Calculated properties

With r²SCAN+SOC, we obtain for hole carriers in KInBr₃ in P3̄ an absolute Seebeck coefficient S(T = 300 K) at doping level N = 1e+18 cm⁻³ of 627 uV/K, an absolute Seebeck coefficient S(T = 300 K) at doping level N = 1e+19 cm⁻³ of 429 uV/K, an absolute Seebeck coefficient S(T = 300 K) at doping level N = 1e+20 cm⁻³ of 233 uV/K and an absolute Seebeck coefficient S(T = 300 K) at doping level N = 1e+21 cm⁻³ of 64 uV/K.